| compound | system | theory | result |
|---|---|---|---|
| second saddle point on the path by which HF and H3O⁺ together cleave the Al–N bond of the AlN model compound Al(OH)2(H2O)-NHAl(OH)2(H2O) in water | 3 further explicit waters, etchant at 1 mol/L, its parts already together, a path on which the metal first binds the new group; at this point: Al-N breaks and H transfer | ωB97M-V/SMD//B3LYP-D4 | Wiberg index of the scissile Al–N bond to the leaving group 0.12; intrinsic atomic orbital (IAO) charge on the Al center 1.55 e; IAO charge on the leaving N -1.06 e |
| first activated complex in the rupture of the Al-N bond of the AlN model cluster Al(OH)2(H2O)-NHAl(OH)2(H2O) by the combined action of HF and H3O⁺ in aqueous medium | 3 further explicit waters, etchant at 1 mol/L, its parts already together, a path on which the metal first binds the new group; at this point: Al-F forms and H transfer | ωB97M-V/SMD//B3LYP-D4 | Wiberg index of the scissile Al–N bond to the leaving group 0.47; intrinsic atomic orbital (IAO) charge on the Al center 1.53 e; IAO charge on the leaving N -1.05 e; Al-F Wiberg bond order (forming bond) 0.15 |